Relaxed structures from a DFT study of interstitial N in InAl3As4 (P-43m)

They can include metastable forms and reference structures, such as a clean host or a free molecule. Learned potentials proposed many of the starting structures, and made any amorphous part.

A periodic cell (Al18As24In6N, charge -3), relaxed in r2SCAN with forces of up to 0.15 eV/Å left:
49
Lattice="-5.7807 -5.7807 5.7807 -5.7807 5.7807 5.7807 -5.7807 0 -11.5614" pbc="T T T"
As -7.345 1.476 -7.333
As -9.959 -1.646 -7.228
In -5.736 -0.022 -5.893
In -11.503 -0.103 -5.831
Al -8.697 2.812 -5.799
Al -8.32 -3.267 -5.404
As -10.292 -4.259 -4.28
As -7.303 -1.301 -4.293
As -10.108 1.483 -4.297
Al -11.645 -2.854 -2.872
Al -2.957 -0.063 -2.887
Al -8.722 0.027 -2.863
Al -5.812 2.817 -2.908
Al -11.544 2.934 -2.926
As -13.052 1.498 -1.667
As -4.37 -1.646 -1.634
As -9.95 4.35 -1.649
As -10.13 -1.469 -1.469
As -7.29 1.488 -1.474
As -7.338 -4.25 -1.306
In -5.758 -0.098 -0.073
Al -8.683 2.931 -0.053
In -0.075 -0.006 -0.05
Al -8.734 -2.845 0.056
In -11.71 0.125 0.131
As -10.081 -4.305 1.5
As -13.078 -1.678 1.469
As -7.28 -1.499 1.534
As -1.548 -1.514 1.454
N -13.057 1.433 1.48
As -9.916 1.5 1.476
As -4.31 1.466 1.471
As -7.286 4.255 1.515
Al -14.143 0.343 2.54
Al -11.96 2.524 2.526
Al -5.762 -2.871 2.908
Al -2.958 -0.067 2.885
Al -8.632 0.022 2.889
Al -5.797 2.857 2.883
As -7.339 -4.287 4.214
As -10.088 -1.503 4.243
As -7.261 1.478 4.318
As -4.28 4.27 4.253
Al -8.709 -2.914 5.747
Al -8.721 2.903 5.73
In -11.579 -0.01 5.808
As -7.343 -1.509 7.236
As -10.077 1.505 7.269
Al -8.681 0.015 8.613

A periodic cell (Al18As24In6N, charge -1), relaxed in r2SCAN with forces of up to 0.17 eV/Å left:
49
Lattice="-5.7807 -5.7807 5.7807 -5.7807 5.7807 5.7807 -5.7807 0 -11.5614" pbc="T T T"
Al -8.715 -0.058 -8.625
As -7.316 1.566 -7.352
As -9.968 -1.669 -7.221
In -11.454 -0.062 -5.798
In -5.745 0.162 -5.827
Al -8.68 2.894 -5.772
Al -8.416 -3.058 -5.539
As -7.654 -0.932 -4.544
N -7.077 -2.732 -4.315
As -10.087 -4.346 -4.24
As -10.118 1.582 -4.248
Al -11.563 -2.883 -2.933
Al -2.942 -0.031 -2.867
Al -11.664 2.897 -2.886
Al -5.804 2.896 -2.867
Al -8.765 0.163 -2.745
As -4.404 -1.602 -1.622
As -10.035 -1.549 -1.505
As -13.074 1.417 -1.527
As -7.317 -4.385 -1.43
As -7.292 1.572 -1.404
As -10.142 4.23 -1.433
Al -8.639 -2.909 0.018
In -11.547 -0.047 -0.004
In -5.772 -0.044 -0.021
Al -8.719 2.88 0.09
As -10.035 -4.226 1.541
As -7.23 -1.559 1.515
As -13.092 -1.506 1.531
As -1.586 -1.518 1.47
As -9.981 1.353 1.536
As -4.286 1.46 1.515
As -7.317 4.249 1.568
Al -11.682 2.636 2.754
Al -5.749 -2.929 2.913
Al -8.606 -0.093 2.925
Al -5.802 2.839 2.903
Al -14.519 -0.061 2.961
As -7.303 -4.321 4.277
As -10.05 -1.548 4.309
As -7.261 1.443 4.305
As -4.29 4.249 4.26
Al -8.735 2.851 5.722
Al -8.662 -2.94 5.799
In -11.574 -0.074 5.829
In -5.795 5.744 5.785
As -7.27 -1.511 7.242
As -10.06 1.46 7.278
Al -8.668 -0.049 8.642

A periodic cell (Al18As24In6N, charge +1), relaxed in r2SCAN with forces of up to 0.21 eV/Å left:
49
Lattice="-5.7807 -5.7807 5.7807 -5.7807 5.7807 5.7807 -5.7807 0 -11.5614" pbc="T T T"
As -7.266 -1.488 -10.051
As -7.252 1.516 -7.352
Al -8.68 2.823 -5.857
Al -8.597 -2.725 -5.844
In -5.692 0.109 -5.828
As -7.237 -1.359 -4.326
As -10.068 1.515 -4.302
As -9.91 -3.938 -4.131
Al -5.718 -2.71 -2.962
Al -8.673 0.05 -2.894
Al -11.639 2.803 -2.912
Al -5.713 2.813 -2.876
N -8.711 -4.642 -2.832
Al -11.627 -2.708 -2.834
Al -2.79 0.035 -2.834
As -7.42 -3.928 -1.637
As -15.839 -1.473 -1.487
As -10.096 -1.371 -1.463
As -4.244 -1.422 -1.489
As -13.182 1.503 -1.528
As -7.275 1.514 -1.486
As -10.18 4.057 -1.392
In -5.76 0.045 0.035
In -11.636 0.109 0.022
Al -8.731 -2.717 0.073
Al -8.657 2.819 0.075
In -17.186 0.047 0.165
As -12.951 -1.695 1.39
As -9.949 -4.27 1.521
As -4.263 1.56 1.527
As -7.287 4.315 1.477
As -7.274 -1.435 1.552
As -10.091 1.511 1.564
Al -5.781 -2.864 2.893
Al -14.477 -0.645 2.879
Al -8.69 0.024 2.93
Al -2.878 0.023 2.856
Al -5.787 2.943 2.888
As -4.283 -1.449 4.238
As -10.079 -1.492 4.273
As -7.307 1.562 4.258
As -7.187 -4.245 4.383
In -11.715 0.059 5.61
In -5.798 0.046 5.736
Al -8.673 -2.851 5.799
Al -8.674 2.934 5.766
As -10.158 1.54 7.182
As -7.32 -1.414 7.262
Al -8.78 0.032 8.61

A periodic cell (Al18As24In6N, charge +1, atomic moments summing to 1.1 μB), relaxed in r2SCAN with forces of up to 0.30 eV/Å left:
49
Lattice="-5.7807 -5.7807 5.7807 -5.7807 5.7807 5.7807 -5.7807 0 -11.5614" pbc="T T T"
As -7.331 1.523 -7.351
As -9.908 -1.636 -7.133
In -5.525 0.24 -6.033
In -11.533 -0.079 -5.8
Al -8.682 2.88 -5.781
Al -8.475 -3.144 -5.615
N -7.186 -2.553 -4.372
As -7.29 -0.746 -4.26
As -10.148 1.557 -4.292
As -10.077 -4.404 -4.241
Al -11.555 -2.919 -2.954
Al -2.913 -0.069 -2.872
Al -11.689 2.879 -2.919
Al -5.787 2.884 -2.877
Al -8.917 0.257 -2.655
As -4.415 -1.633 -1.666
As -10.005 -1.6 -1.532
As -13.051 1.377 -1.543
As -10.089 4.154 -1.506
As -7.271 1.544 -1.418
Al -8.569 -2.907 0.024
In -11.53 -0.099 -0.039
In -5.758 -0.092 -0.033
Al -8.683 2.872 0.087
As -1.591 -1.536 1.448
As -9.995 -4.24 1.539
As -13.059 -1.552 1.493
As -10.013 1.36 1.483
As -4.292 1.421 1.514
As -7.287 4.248 1.538
As -7.2 -1.562 1.559
Al -11.716 2.635 2.688
Al -14.472 -0.114 2.913
Al -8.639 -0.093 2.916
Al -2.923 -0.088 2.911
Al -5.8 2.813 2.886
Al -5.705 -2.96 2.974
As -4.287 4.212 4.248
As -7.298 -4.34 4.284
As -10.043 -1.57 4.303
As -13.097 1.389 4.294
As -7.284 1.436 4.281
Al -8.748 2.833 5.704
Al -8.672 -2.978 5.8
In -11.544 -0.063 5.801
In -5.795 5.703 5.756
As -7.286 -1.554 7.254
As -10.052 1.46 7.285
Al -8.685 -0.078 8.637

A periodic cell (Al18As24In6N, charge +3), relaxed in r2SCAN with forces of up to 0.13 eV/Å left:
49
Lattice="-5.7807 -5.7807 5.7807 -5.7807 5.7807 5.7807 -5.7807 0 -11.5614" pbc="T T T"
Al -8.659 0.106 -8.654
As -7.274 1.514 -7.219
Al -8.269 -2.547 -6.124
In -11.576 0.008 -5.728
In -5.747 0.026 -5.706
Al -8.62 2.928 -5.689
As -10.097 -4.332 -5.414
As -10.026 1.488 -4.268
As -12.917 -1.647 -4.239
As -7.279 -1.505 -4.219
N -10.149 -4.382 -3.65
Al -2.966 -0.018 -2.914
Al -11.465 2.923 -2.908
Al -11.365 -3.098 -2.812
Al -8.674 0.016 -2.843
As -12.967 1.432 -1.555
As -7.311 -4.232 -1.481
As -15.744 -1.506 -1.503
As -10.01 -1.541 -1.484
As -4.291 -1.498 -1.467
As -7.292 1.528 -1.489
As -10.071 4.307 -1.467
In -5.8 0.028 0.014
Al -8.674 2.889 0.016
Al -8.629 -2.856 0.058
In -11.521 -0.059 0.054
As -10.043 1.498 1.517
As -4.286 1.55 1.544
As -7.314 4.289 1.527
As -10.077 -4.194 1.551
As -1.613 -1.584 1.611
As -7.26 -1.478 1.552
As -13.171 -1.361 1.584
Al -5.738 -2.898 2.829
Al -11.619 -2.812 2.932
Al -8.665 0.011 2.923
Al -11.54 2.857 2.913
Al -5.847 2.876 2.893
Al -14.641 0.189 2.969
As -7.309 -4.203 4.258
As -10.043 -1.499 4.3
As -4.3 -1.459 4.255
As -7.289 1.506 4.329
In -6.245 5.334 5.458
Al -8.675 -2.853 5.83
In -11.611 -0.036 5.754
Al -8.754 2.827 5.799
As -10.074 1.418 7.291
Al -8.583 -0.051 8.585

A periodic cell (Al18As24In6N, charge -2, atomic moments summing to 0.6 μB), relaxed in r2SCAN with forces of up to 0.18 eV/Å left:
49
Lattice="-5.7807 -5.7807 5.7807 -5.7807 5.7807 5.7807 -5.7807 0 -11.5614" pbc="T T T"
As -7.337 1.474 -7.313
As -9.953 -1.649 -7.221
In -5.737 -0.03 -5.878
In -11.499 -0.099 -5.828
Al -8.703 2.835 -5.811
Al -8.355 -3.229 -5.479
As -10.268 -4.251 -4.27
As -7.316 -1.325 -4.279
As -10.096 1.498 -4.3
Al -11.653 -2.857 -2.865
Al -2.955 -0.061 -2.879
Al -8.721 0.048 -2.864
Al -5.801 2.836 -2.901
Al -11.539 2.937 -2.925
As -13.059 1.491 -1.669
As -4.371 -1.648 -1.635
As -9.963 4.352 -1.643
As -10.118 -1.473 -1.474
As -7.289 1.498 -1.481
As -7.343 -4.251 -1.326
In -5.754 -0.095 -0.074
Al -8.696 2.932 -0.065
In -0.068 -0.015 -0.032
Al -8.729 -2.849 0.069
In -11.675 0.095 0.076
As -10.084 -4.307 1.505
As -13.076 -1.639 1.467
As -7.272 -1.504 1.534
As -1.555 -1.524 1.467
N -13.054 1.473 1.459
As -9.935 1.492 1.478
As -4.311 1.461 1.477
As -7.306 4.251 1.509
Al -14.151 0.335 2.549
Al -11.911 2.552 2.552
Al -5.761 -2.885 2.918
Al -2.953 -0.062 2.894
Al -8.636 -0.003 2.897
Al -5.808 2.852 2.875
As -7.334 -4.295 4.232
As -4.294 4.269 4.249
As -10.084 -1.51 4.255
As -7.266 1.471 4.311
Al -8.723 2.893 5.73
Al -8.705 -2.922 5.76
In -11.588 -0.021 5.801
As -7.333 -1.51 7.24
As -10.084 1.5 7.266
Al -8.697 -0.005 8.606

A periodic cell (Al18As24In6N, atomic moments summing to 0.5 μB), relaxed in r2SCAN with forces of up to 0.27 eV/Å left:
49
Lattice="-5.7807 -5.7807 5.7807 -5.7807 5.7807 5.7807 -5.7807 0 -11.5614" pbc="T T T"
Al -8.701 -0.051 -8.622
As -7.32 1.574 -7.353
As -9.899 -1.624 -7.111
In -5.618 0.236 -5.943
In -11.514 -0.04 -5.791
Al -8.692 2.896 -5.77
Al -8.453 -3.167 -5.559
N -7.175 -2.608 -4.362
As -7.384 -0.78 -4.356
As -10.158 1.593 -4.262
As -10.108 -4.401 -4.231
Al -11.56 -2.892 -2.946
Al -2.938 -0.042 -2.87
Al -11.702 2.895 -2.89
Al -5.798 2.895 -2.867
Al -8.864 0.209 -2.712
As -4.434 -1.615 -1.659
As -7.322 -4.384 -1.455
As -10.012 -1.582 -1.513
As -13.07 1.374 -1.534
As -10.132 4.193 -1.461
As -7.294 1.562 -1.416
Al -8.578 -2.893 0.041
In -11.536 -0.092 -0.023
In -5.765 -0.054 -0.033
Al -8.712 2.875 0.09
As -10.002 -4.208 1.54
As -13.084 -1.526 1.521
As -1.618 -1.529 1.469
As -10.016 1.36 1.511
As -4.293 1.447 1.521
As -7.19 -1.541 1.563
As -7.315 4.254 1.551
Al -11.745 2.633 2.691
Al -8.634 -0.085 2.922
Al -5.814 2.833 2.892
Al -5.704 -2.934 2.988
Al -14.508 -0.092 2.953
As -7.302 -4.329 4.291
As -10.051 -1.552 4.315
As -7.292 1.455 4.291
As -4.302 4.231 4.256
Al -8.77 2.85 5.713
Al -8.669 -2.956 5.804
In -11.568 -0.061 5.821
In -5.816 5.705 5.78
As -7.279 -1.526 7.243
As -10.067 1.466 7.296
Al -8.686 -0.071 8.637

A periodic cell (Al18As24In6N, charge +2, atomic moments summing to 0.6 μB), relaxed in r2SCAN with forces of up to 0.34 eV/Å left:
49
Lattice="-5.7807 -5.7807 5.7807 -5.7807 5.7807 5.7807 -5.7807 0 -11.5614" pbc="T T T"
As -7.324 -1.518 -10.016
As -7.301 1.504 -7.204
Al -8.39 -2.616 -6.077
In -11.551 -0.022 -5.768
In -5.799 -0.005 -5.703
Al -8.66 2.94 -5.713
As -10.07 -4.281 -5.2
As -12.896 -1.665 -4.257
As -10.041 1.488 -4.282
As -7.309 -1.531 -4.21
N -10.144 -4.366 -3.415
Al -14.36 -0.075 -2.979
Al -8.69 0.018 -2.851
Al -2.963 0 -2.935
Al -11.5 2.915 -2.922
Al -11.376 -3.074 -2.722
As -12.987 1.443 -1.577
As -4.28 -1.508 -1.5
As -7.3 1.527 -1.498
As -7.292 -4.236 -1.436
As -10.031 -1.489 -1.438
As -10.101 4.265 -1.437
In -5.795 0.001 -0.025
Al -8.677 2.877 0.026
Al -8.645 -2.847 0.068
In -11.574 -0.024 0.074
As -10.11 -4.203 1.523
As -7.253 -1.478 1.542
As -10.051 1.496 1.529
As -4.28 1.529 1.457
As -7.312 4.277 1.52
As -13.22 -1.351 1.597
Al -5.726 -2.911 2.823
Al -11.635 -2.807 2.915
Al -8.656 0.011 2.92
Al -2.875 0.111 2.85
Al -5.808 2.849 2.851
Al -11.552 2.854 2.919
Al -14.656 0.175 3.077
As -7.322 -4.23 4.189
As -4.275 -1.433 4.174
As -10.043 -1.497 4.283
As -7.269 1.504 4.307
In -6.066 5.463 5.461
Al -8.649 -2.875 5.78
In -11.579 -0.041 5.779
Al -8.697 2.867 5.778
As -10.024 1.437 7.266
As -9.982 -1.573 9.968

A periodic cell (Al18As24In6N, charge +2, atomic moments summing to 0.6 μB), relaxed in r2SCAN with forces of up to 0.14 eV/Å left:
49
Lattice="-5.7807 -5.7807 5.7807 -5.7807 5.7807 5.7807 -5.7807 0 -11.5614" pbc="T T T"
As -7.244 1.561 -7.366
As -9.943 -1.491 -7.273
Al -8.541 -2.925 -5.862
In -5.683 0.086 -5.93
Al -8.639 2.919 -5.859
In -11.497 0.015 -5.838
As -10.025 -4.291 -4.439
As -7.174 -1.459 -4.427
As -10.009 1.544 -4.342
As -13.036 4.285 -4.26
As -4.393 1.408 -4.068
Al -11.596 -2.965 -3.123
Al -8.511 0.092 -3.093
Al -11.508 2.89 -2.925
Al -2.882 -0.045 -2.783
Al -5.832 2.947 -2.793
As -9.861 -1.632 -1.851
As -7.409 -4.112 -1.785
As -12.931 1.418 -1.555
As -9.98 4.292 -1.569
As -4.279 -1.567 -1.461
As -7.304 1.489 -1.483
N -8.65 -2.862 -1.1
In -11.371 -0.146 -0.091
In -5.768 -0.006 -0.018
Al -8.654 2.919 -0.015
Al -8.631 -2.892 0.712
As -12.988 -1.526 1.429
As -10.004 1.468 1.452
As -4.279 1.517 1.481
As -7.317 4.317 1.503
As -7.154 -1.362 1.743
Al -14.493 -0.05 2.683
Al -11.451 2.985 2.722
Al -2.865 0.025 2.852
Al -5.767 2.921 2.852
Al -5.701 -2.883 3.008
Al -8.669 0.103 3.005
As -7.32 -4.231 4.296
As -10.157 -1.365 4.32
As -7.239 1.581 4.311
In -5.816 5.735 5.703
Al -8.732 -2.827 5.772
In -11.705 0.182 5.82
Al -8.645 2.891 5.835
As -7.272 -1.452 7.203
As -10.064 1.54 7.319
Al -8.641 0.002 8.633
As -10.03 -1.489 9.999

A periodic cell (Al18As24In6N, charge +2, atomic moments summing to 0.6 μB), relaxed in r2SCAN with forces of up to 0.41 eV/Å left:
49
Lattice="-5.7807 -5.7807 5.7807 -5.7807 5.7807 5.7807 -5.7807 0 -11.5614" pbc="T T T"
As -7.275 -1.471 -10.018
Al -8.669 0.012 -8.667
As -7.277 1.516 -7.324
As -9.974 -1.486 -7.205
Al -8.574 -2.913 -5.752
In -5.715 0.047 -5.846
Al -8.67 2.876 -5.834
In -11.505 5.71 -5.775
In -11.585 -0.038 -5.745
As -10.028 -4.287 -4.32
As -7.227 -1.444 -4.321
As -10.075 1.526 -4.328
Al -8.678 0.03 -2.986
Al -2.885 0.029 -2.981
Al -11.552 -2.925 -2.945
Al -11.54 2.888 -2.9
As -10.044 -1.494 -1.632
As -4.226 -1.538 -1.581
As -7.296 1.525 -1.592
As -10.03 4.284 -1.552
As -13.043 1.491 -1.536
Al -8.554 -2.819 -0.208
In -5.887 -0.118 -0.188
In -11.553 -0.072 -0.076
Al -8.643 2.915 -0.075
N -7.349 -1.652 0.627
As -9.94 -4.189 1.388
As -13.062 -1.533 1.445
As -10.075 1.53 1.382
As -4.413 1.366 1.485
As -7.275 4.256 1.461
As -7.275 -1.377 2.368
Al -11.529 -2.91 2.777
Al -14.438 -0.03 2.819
Al -11.541 2.911 2.794
Al -5.792 2.884 2.864
Al -8.913 0.379 3.137
Al -5.551 -3.101 3.181
As -13.011 1.475 4.141
As -10.022 -1.552 4.234
As -7.321 -4.34 4.315
As -7.263 1.606 4.387
Al -8.724 -2.969 5.828
In -11.593 0.034 5.757
Al -8.673 2.983 5.85
As -7.323 -1.556 7.273
As -10.052 1.504 7.267
Al -8.65 -0.008 8.651
As -10.044 -1.525 9.994

A periodic cell (Al18As24In6N, charge +1), relaxed in r2SCAN with forces of up to 0.28 eV/Å left:
49
Lattice="-5.7807 -5.7807 5.7807 -5.7807 5.7807 5.7807 -5.7807 0 -11.5614" pbc="T T T"
Al -8.511 -0.05 -8.699
As -7.215 1.543 -7.343
Al -8.654 -2.863 -5.82
In -5.784 0.003 -5.786
Al -8.551 2.894 -5.775
As -10.026 -4.262 -4.325
As -7.282 -1.519 -4.276
As -10.006 1.52 -4.349
Al -11.51 -2.832 -2.978
Al -14.324 0.09 -2.968
Al -11.501 2.893 -2.96
Al -8.671 -0.01 -2.925
Al -5.812 2.885 -2.871
Al -5.825 -2.923 -2.844
Al -3.022 0.064 -2.789
As -10.084 4.312 -1.558
As -10.039 -1.499 -1.527
As -15.607 -1.383 -1.467
As -7.349 1.532 -1.509
As -13.009 1.572 -1.55
As -7.294 -4.351 -1.411
As -4.413 -1.447 -1.447
In -11.6 -0.021 -0.054
Al -8.831 2.843 -0.062
Al -8.682 -2.888 0.006
In -5.886 0.092 0.076
As -4.003 1.399 1.364
As -10.088 -4.252 1.51
As -13.042 -1.482 1.527
As -7.329 -1.491 1.536
As -10.156 1.479 1.496
As -7.609 4.146 1.642
N -6.885 2.715 2.682
Al -5.754 -2.869 2.847
Al -5.106 2.889 2.83
Al -8.828 -0.063 2.86
Al -14.448 0.022 2.882
As -7.552 1.642 4.11
As -7.224 -4.281 4.209
As -4.232 -1.472 4.198
As -10.107 -1.557 4.332
In -5.737 0.178 5.557
Al -8.531 -2.854 5.694
Al -8.788 2.971 5.79
In -11.626 -0.155 5.938
As -7.192 -1.382 7.144
As -7.221 4.228 7.209
As -10.071 1.484 7.268
In -11.534 0.004 11.518

A periodic cell (Al18As24In6N, charge +1), relaxed in r2SCAN with forces of up to 0.43 eV/Å left:
49
Lattice="-5.7807 -5.7807 5.7807 -5.7807 5.7807 5.7807 -5.7807 0 -11.5614" pbc="T T T"
As -7.199 1.502 -7.346
Al -8.639 -2.846 -5.871
In -11.423 -0.005 -5.87
In -5.795 -0.065 -5.807
Al -8.596 2.841 -5.815
As -10.007 -4.252 -4.34
As -7.279 -1.535 -4.276
As -12.921 -1.436 -4.288
As -9.974 1.484 -4.304
As -12.93 4.193 -4.35
As -4.406 1.485 -4.25
Al -11.475 -2.869 -2.911
Al -14.364 0.016 -2.931
Al -8.652 -0.035 -2.889
Al -11.487 2.836 -2.905
Al -2.982 0.125 -2.826
Al -5.792 2.888 -2.814
As -15.73 -1.545 -1.585
As -7.285 -4.305 -1.492
As -10.009 -1.526 -1.479
As -4.258 -1.529 -1.493
As -13.01 1.497 -1.511
As -10.03 4.253 -1.517
As -7.322 1.508 -1.44
In -6.067 -0.374 -0.087
In -17.226 -0.05 -0.051
Al -8.746 -3.007 0.023
In -11.55 -0.042 0.008
Al -8.732 2.875 0.074
N -3.313 1.42 1.446
As -5.119 1.509 1.442
As -13.052 -1.535 1.522
As -7.464 4.434 1.516
As -7.433 -1.691 1.612
As -10.066 1.426 1.571
Al -2.664 0.105 2.611
Al -5.711 -2.899 2.899
Al -14.436 0.002 2.858
Al -11.567 2.855 2.896
Al -8.725 -0.103 2.99
Al -6.019 3.199 2.985
As -4.145 -1.395 4.077
As -7.201 -4.293 4.296
As -7.274 1.459 4.257
As -10.012 -1.685 4.482
In -11.559 -0.034 5.788
Al -8.645 2.87 5.794
Al -8.445 -3.066 6.038
As -10.029 1.473 7.271

A periodic cell (Al18As24In6N, atomic moments summing to 0.5 μB), relaxed in r2SCAN with forces of up to 0.27 eV/Å left:
49
Lattice="-5.7807 -5.7807 5.7807 -5.7807 5.7807 5.7807 -5.7807 0 -11.5614" pbc="T T T"
As -7.281 1.554 -7.389
As -10.044 4.233 -7.268
Al -8.819 -3.094 -6.064
In -5.62 0.15 -6.001
In -11.503 -0.018 -5.801
Al -8.65 2.834 -5.769
In -11.553 5.757 -5.783
As -7.288 -1.547 -5.022
As -10.036 -4.276 -4.295
As -13.004 4.208 -4.269
As -9.88 1.315 -4.242
As -4.331 1.459 -4.189
N -7.267 -1.48 -3.19
Al -11.553 -2.841 -2.952
Al -11.463 2.777 -2.95
Al -2.916 -0.051 -2.83
Al -5.847 2.871 -2.835
Al -8.471 -0.198 -2.662
Al -6.003 -2.694 -2.637
As -13.043 1.386 -1.636
As -9.995 4.23 -1.577
As -7.357 -4.331 -1.412
As -10.124 -1.525 -1.431
As -4.259 -1.513 -1.383
As -7.318 1.537 -1.375
Al -8.761 -2.932 0.058
In -11.573 0.04 0.051
In -5.79 0.01 0.07
Al -8.741 2.9 0.092
As -13.058 -1.531 1.493
As -7.391 -1.482 1.505
As -4.26 1.506 1.533
As -10.245 1.654 1.619
As -7.308 4.246 1.57
Al -5.872 -2.907 2.824
Al -2.854 -0.04 2.847
Al -14.417 -0.017 2.86
Al -8.771 0.062 2.897
Al -5.789 2.86 2.929
As -4.337 -1.533 4.143
As -7.298 -4.304 4.277
As -10.085 -1.518 4.27
As -7.292 1.474 4.297
Al -8.69 -2.916 5.752
In -11.598 -0.059 5.807
Al -8.656 2.842 5.827
As -7.28 -1.524 7.197
As -10.094 1.464 7.288
Al -8.687 -0.09 8.603

A periodic cell (Al18As24In6N, charge +2, atomic moments summing to 0.6 μB), relaxed in r2SCAN with forces of up to 0.29 eV/Å left:
49
Lattice="-5.7807 -5.7807 5.7807 -5.7807 5.7807 5.7807 -5.7807 0 -11.5614" pbc="T T T"
As -7.299 1.504 -7.317
Al -8.718 -2.892 -5.826
In -5.816 -0.052 -5.841
In -11.544 -0.028 -5.794
Al -8.586 2.869 -5.72
As -10.106 -4.259 -4.324
As -7.329 -1.52 -4.326
As -10.06 1.495 -4.306
Al -11.568 -2.884 -2.901
Al -8.701 -0.032 -2.936
Al -11.596 2.85 -2.94
Al -3.141 0.244 -2.625
As -7.352 -4.256 -1.578
As -7.29 1.488 -1.607
As -10.113 4.295 -1.631
As -10.075 -1.5 -1.524
As -4.367 -1.544 -1.471
As -13.102 1.52 -1.534
As -15.75 -1.475 -1.381
Al -8.635 2.98 -0.203
Al -8.699 -2.883 -0.039
In -5.894 0.037 0.009
In -0.063 -0.036 0.045
In -11.544 0.056 -0.046
N -7.445 4.166 0.613
As -10.089 -4.3 1.431
As -9.999 1.611 1.411
As -7.34 -1.525 1.493
As -13.024 -1.449 1.494
As -4.27 1.479 1.471
As -7.186 4.331 2.344
Al -11.562 -2.896 2.824
Al -14.501 0.022 2.81
Al -8.718 0.042 2.807
Al -11.592 2.884 2.805
Al -5.838 -2.902 2.868
Al -2.887 -0.023 2.876
Al -5.466 2.675 3.181
As -10.042 -1.532 4.216
As -4.313 -1.517 4.212
As -7.361 1.527 4.261
As -7.303 -4.208 4.366
In -11.714 -0.112 5.588
Al -8.69 -2.809 5.833
Al -8.79 2.829 5.83
As -7.302 -1.459 7.302
As -10.23 1.359 7.277
As -7.358 4.212 7.272
Al -8.697 0.006 8.68

A periodic cell (Al18As24In6N, charge +2, atomic moments summing to 0.6 μB), relaxed in r2SCAN with forces of up to 0.13 eV/Å left:
49
Lattice="-5.7807 -5.7807 5.7807 -5.7807 5.7807 5.7807 -5.7807 0 -11.5614" pbc="T T T"
Al -8.609 0.047 -8.651
As -7.31 1.408 -7.092
As -10.182 4.275 -7.128
Al -8.699 -2.853 -5.754
In -5.738 -0.114 -5.699
Al -8.793 2.812 -5.696
As -10.225 1.365 -4.26
As -10.098 -4.238 -4.247
As -7.314 -1.531 -4.22
As -13.547 -1.987 -3.688
Al -2.85 -0.029 -2.99
Al -5.82 2.873 -2.999
Al -8.728 -0.034 -2.89
Al -11.625 2.858 -2.883
Al -14.671 0.092 -2.666
Al -11.475 -3.083 -2.6
As -7.315 1.534 -1.569
As -10.09 4.255 -1.552
As -7.288 -4.284 -1.503
As -4.192 -1.519 -1.544
As -10.063 -1.495 -1.423
As -13.11 1.502 -1.45
In -5.901 -0.137 -0.228
Al -8.7 2.895 -0.059
Al -8.639 -2.903 0.014
In -11.631 -0.029 0.047
In -0.096 0.068 0.096
As -10.093 1.545 1.436
As -7.276 4.24 1.419
As -10.043 -4.295 1.485
As -13.169 -1.535 1.502
As -7.237 -1.485 1.516
As -1.545 -1.516 1.524
As -3.777 1.99 1.581
Al -5.667 -2.915 2.779
Al -8.683 0.08 2.782
Al -14.483 0.012 2.898
Al -11.57 2.868 2.897
Al -5.747 2.971 2.854
As -10.129 -1.434 4.046
As -7.167 -4.348 4.081
As -4.245 -1.509 4.206
As -7.261 1.529 4.165
Al -8.497 -2.719 5.244
In -5.873 -0.092 5.633
In -11.554 -0.042 5.718
Al -8.599 2.871 5.741
N -7.378 -1.569 6.168
As -9.995 1.443 7.184

A periodic cell (Al18As24In6N, charge -1), relaxed in r2SCAN with forces of up to 0.29 eV/Å left:
49
Lattice="-5.7807 -5.7807 5.7807 -5.7807 5.7807 5.7807 -5.7807 0 -11.5614" pbc="T T T"
In -5.778 0.002 -11.55
As -7.278 -1.49 -10.032
As -10.042 -1.502 -7.279
As -7.327 1.491 -7.253
Al -8.653 -2.919 -5.805
In -11.538 0.001 -5.767
In -5.771 0.079 -5.683
Al -8.659 2.913 -5.75
As -10.066 -4.254 -4.282
As -7.277 -1.564 -4.315
As -13.061 -1.49 -4.254
As -10.06 1.523 -4.244
Al -11.61 -2.932 -2.872
Al -8.799 -0.153 -2.947
Al -14.438 0.016 -2.877
Al -2.917 0.111 -2.866
Al -11.554 2.923 -2.847
Al -5.966 3.042 -2.607
As -7 0.935 -1.847
As -7.227 -4.262 -1.54
As -10.114 -1.595 -1.489
As -4.163 -1.582 -1.538
As -15.821 -1.492 -1.491
As -13.033 1.485 -1.496
As -10.103 4.375 -1.488
N -7.105 2.736 -1.187
Al -8.481 3.132 -0.104
Al -8.646 -2.933 0.005
In -5.689 -0.183 0.034
In -11.506 0.004 0.027
As -9.892 1.569 1.365
As -7.27 -1.554 1.542
As -13.068 -1.463 1.514
As -4.303 1.526 1.463
As -10.097 -4.129 1.587
As -7.266 4.429 1.6
Al -8.607 0.061 2.846
Al -11.474 2.86 2.821
Al -5.771 -2.901 2.928
Al -14.461 0.032 2.886
Al -2.916 0.026 2.883
Al -5.775 2.944 2.875
As -7.284 -4.24 4.335
As -9.973 -1.396 4.256
As -7.22 1.519 4.273
Al -8.677 -2.828 5.781
In -11.517 0.026 5.79
Al -8.608 2.872 5.788
As -10.023 1.536 7.309
